DFT results

Calculations on an Al atom (bonded to 2 C and Cl, and to 3 O of the surface) of intact adsorbed AlMe2Cl on clean (0001) face of Al$_{2}$O$_{3}$ in the alpha phase (coverage 0.73 × 10¹⁴ cm⁻²) with r²SCAN ΔSCF on r²SCAN+rVV10 geometries (remark: its lab check passed, but had no case like this) yield an Al 2p3/2 core-level shift with respect to the substrate line of 1.38 eV, an initial-state contribution to the substrate-referenced aluminum 2p3/2 binding-energy shift of 1.47 eV and a core-hole screening contribution to the Al 2p3/2 BE shift relative to the substrate signal of -0.09 eV.